When monoclinic Ca2Ge3O8 (C2/m) (temperature: 300, mass of: Ge, mass: 54.9) is calculated with Boltzmann equation in PET-OMat, on a structure that the potential relaxed and DFT didn't, with Ge's mass set to 54.9, the wave-like tunneling fraction of κL at 300 K from the Boltzmann transport equation with a machine learning potential and one element's atomic mass altered is 11.00 %, the 4ph share of the total scattering rate of heat-carrying phonons at 300 K (phonon BTE with an ML potential, mass substitution on one element) is 7.0 %, the phonon MFP at 50% κL accumulation at 300 K from the MLIP-based BTE with the atomic mass of one element modified is 20.4 nm, the κL along a at 300 K (MLIP + BTE, one element's mass changed) is 5.12 W/m·K, the κph,b (300 K, BTE with an ML potential, modified mass for one atomic species) is 4.30 W/m·K and the κ_lat,c (300 K, BTE, ML potential, mass substitution on one element) is 6.58 W/m·K.
We ran Boltzmann equation in PET-OMat, on a structure that the potential relaxed and DFT didn't, with Sn's mass set to 75.4 on orthorhombic stannic oxide (Pbcn) (temperature: 300, mass of: Sn, mass: 75.4) and found that its wave-like tunneling fraction of κL at 300 K from the Boltzmann transport equation with a machine learning potential and one element's atomic mass altered is 1.34 %, its 4ph share of the total scattering rate of heat-carrying phonons at 300 K (phonon BTE with an ML potential, mass substitution on one element) is 2.8 %, its phonon MFP at 50% κL accumulation at 300 K from the MLIP-based BTE with the atomic mass of one element modified is 72.4 nm, its κL along a at 300 K (MLIP + BTE, one element's mass changed) is 23.85 W/m·K, its κph,b (300 K, BTE with an ML potential, modified mass for one atomic species) is 21.71 W/m·K and its κ_lat,c (300 K, BTE, ML potential, mass substitution on one element) is 25.44 W/m·K.
We ran Boltzmann equation in PET-MAD, on a structure that the potential relaxed and DFT didn't, with Sc's mass set to 114.8 on rhombohedral ScInTe3 (R3m) (temperature: 300, mass of: Sc, mass: 114.8) and found that its wave-like tunneling fraction of κL at 300 K from the Boltzmann transport equation with a machine learning potential and one element's atomic mass altered is 1.11 %, its 4ph share of the total scattering rate of heat-carrying phonons at 300 K (phonon BTE with an ML potential, mass substitution on one element) is 8.9 %, its phonon MFP at 50% κL accumulation at 300 K from the MLIP-based BTE with the atomic mass of one element modified is 41.7 nm, its κL along a at 300 K (MLIP + BTE, one element's mass changed) is 4.64 W/m·K, its κph,b (300 K, BTE with an ML potential, modified mass for one atomic species) is 4.64 W/m·K and its κ_lat,c (300 K, BTE, ML potential, mass substitution on one element) is 1.08 W/m·K.
When cubic magnesium orthosilicate (Fd-3m) (temperature: 300, mass of: Mg, mass: 51.0) is calculated with Boltzmann equation in PET-OMat, on a structure that the potential relaxed and DFT didn't, with Mg's mass set to 51, the wave-like tunneling fraction of κL at 300 K from the Boltzmann transport equation with a machine learning potential and one element's atomic mass altered is 2.38 %, the 4ph share of the total scattering rate of heat-carrying phonons at 300 K (phonon BTE with an ML potential, mass substitution on one element) is 3.9 %, the phonon MFP at 50% κL accumulation at 300 K from the MLIP-based BTE with the atomic mass of one element modified is 89.0 nm, the κL along a at 300 K (MLIP + BTE, one element's mass changed) is 20.74 W/m·K, the κph,b (300 K, BTE with an ML potential, modified mass for one atomic species) is 20.74 W/m·K and the κ_lat,c (300 K, BTE, ML potential, mass substitution on one element) is 20.74 W/m·K.
We ran Boltzmann equation in PET-MAD, on a structure that the potential relaxed and DFT didn't, with P's mass set to 75 on rhombohedral BaSn2P2 (R-3m) (temperature: 300, mass of: P, mass: 75.0) and found that its wave-like tunneling fraction of κL at 300 K from the Boltzmann transport equation with a machine learning potential and one element's atomic mass altered is 2.69 %, its 4ph share of the total scattering rate of heat-carrying phonons at 300 K (phonon BTE with an ML potential, mass substitution on one element) is 7.1 %, its phonon MFP at 50% κL accumulation at 300 K from the MLIP-based BTE with the atomic mass of one element modified is 20.9 nm, its κL along a at 300 K (MLIP + BTE, one element's mass changed) is 4.10 W/m·K, its κph,b (300 K, BTE with an ML potential, modified mass for one atomic species) is 4.10 W/m·K and its κ_lat,c (300 K, BTE, ML potential, mass substitution on one element) is 2.06 W/m·K.
When BaErCuSe3 (Cmcm) (temperature: 300, mass of: Ba, mass: 85.5) is calculated with Boltzmann equation in PET-OMat, on a structure that the potential relaxed and DFT didn't, with Ba's mass set to 85.5, the wave-like tunneling fraction of κL at 300 K from the Boltzmann transport equation with a machine learning potential and one element's atomic mass altered is 7.13 %, the 4ph share of the total scattering rate of heat-carrying phonons at 300 K (phonon BTE with an ML potential, mass substitution on one element) is 11.0 %, the phonon MFP at 50% κL accumulation at 300 K from the MLIP-based BTE with the atomic mass of one element modified is 18.0 nm, the κL along a at 300 K (MLIP + BTE, one element's mass changed) is 2.74 W/m·K, the κph,b (300 K, BTE with an ML potential, modified mass for one atomic species) is 1.03 W/m·K and the κ_lat,c (300 K, BTE, ML potential, mass substitution on one element) is 1.46 W/m·K.
We ran Boltzmann equation in PET-OMat, on a structure that the potential relaxed and DFT didn't, with Mg's mass set to 50.9 on cubic magnesium orthotitanate (Fd-3m) (temperature: 300, mass of: Mg, mass: 50.9) and found that its wave-like tunneling fraction of κL at 300 K from the Boltzmann transport equation with a machine learning potential and one element's atomic mass altered is 3.57 %, its 4ph share of the total scattering rate of heat-carrying phonons at 300 K (phonon BTE with an ML potential, mass substitution on one element) is 4.5 %, its phonon MFP at 50% κL accumulation at 300 K from the MLIP-based BTE with the atomic mass of one element modified is 71.3 nm, its κL along a at 300 K (MLIP + BTE, one element's mass changed) is 16.66 W/m·K, its κph,b (300 K, BTE with an ML potential, modified mass for one atomic species) is 16.66 W/m·K and its κ_lat,c (300 K, BTE, ML potential, mass substitution on one element) is 16.66 W/m·K.
When rhombohedral NaLi3Sn3O8 (R-3m) (temperature: 300, mass of: Na, mass: 6.9) is calculated with Boltzmann equation in PET-MAD, on a structure that the potential relaxed and DFT didn't, with Na's mass set to 6.9, the wave-like tunneling fraction of κL at 300 K from the Boltzmann transport equation with a machine learning potential and one element's atomic mass altered is 18.29 %, the 4ph share of the total scattering rate of heat-carrying phonons at 300 K (phonon BTE with an ML potential, mass substitution on one element) is 11.4 %, the phonon MFP at 50% κL accumulation at 300 K from the MLIP-based BTE with the atomic mass of one element modified is 11.6 nm, the κL along a at 300 K (MLIP + BTE, one element's mass changed) is 2.98 W/m·K, the κph,b (300 K, BTE with an ML potential, modified mass for one atomic species) is 2.98 W/m·K and the κ_lat,c (300 K, BTE, ML potential, mass substitution on one element) is 2.31 W/m·K.
When rhombohedral copper gallium oxide (R-3m) (temperature: 300, mass of: Ga, mass: 52.0) is calculated with Boltzmann equation in PET-MAD, on a structure that the potential relaxed and DFT didn't, with Ga's mass set to 52, the wave-like tunneling fraction of κL at 300 K from the Boltzmann transport equation with a machine learning potential and one element's atomic mass altered is 0.58 %, the 4ph share of the total scattering rate of heat-carrying phonons at 300 K (phonon BTE with an ML potential, mass substitution on one element) is 12.5 %, the phonon MFP at 50% κL accumulation at 300 K from the MLIP-based BTE with the atomic mass of one element modified is 76.6 nm, the κL along a at 300 K (MLIP + BTE, one element's mass changed) is 20.75 W/m·K, the κph,b (300 K, BTE with an ML potential, modified mass for one atomic species) is 20.75 W/m·K and the κ_lat,c (300 K, BTE, ML potential, mass substitution on one element) is 49.25 W/m·K.
We ran Boltzmann equation in PET-OMat, on a structure that the potential relaxed and DFT didn't, with Ca's mass set to 140 on monoclinic CaCe4Nb2O12 (C2/m) (temperature: 300, mass of: Ca, mass: 140.0) and found that its wave-like tunneling fraction of κL at 300 K from the Boltzmann transport equation with a machine learning potential and one element's atomic mass altered is 12.03 %, its 4ph share of the total scattering rate of heat-carrying phonons at 300 K (phonon BTE with an ML potential, mass substitution on one element) is 5.4 %, its phonon MFP at 50% κL accumulation at 300 K from the MLIP-based BTE with the atomic mass of one element modified is 22.9 nm, its κL along a at 300 K (MLIP + BTE, one element's mass changed) is 3.02 W/m·K, its κph,b (300 K, BTE with an ML potential, modified mass for one atomic species) is 3.50 W/m·K and its κ_lat,c (300 K, BTE, ML potential, mass substitution on one element) is 2.87 W/m·K.
When cubic La3YO6 (Ia-3) (temperature: 300, mass of: Y, mass: 45.0) is calculated with Boltzmann equation in PET-MAD, on a structure that the potential relaxed and DFT didn't, with Y's mass set to 45, the wave-like tunneling fraction of κL at 300 K from the Boltzmann transport equation with a machine learning potential and one element's atomic mass altered is 8.94 %, the 4ph share of the total scattering rate of heat-carrying phonons at 300 K (phonon BTE with an ML potential, mass substitution on one element) is 2.2 %, the phonon MFP at 50% κL accumulation at 300 K from the MLIP-based BTE with the atomic mass of one element modified is 79.4 nm, the κL along a at 300 K (MLIP + BTE, one element's mass changed) is 5.37 W/m·K, the κph,b (300 K, BTE with an ML potential, modified mass for one atomic species) is 5.37 W/m·K and the κ_lat,c (300 K, BTE, ML potential, mass substitution on one element) is 5.37 W/m·K.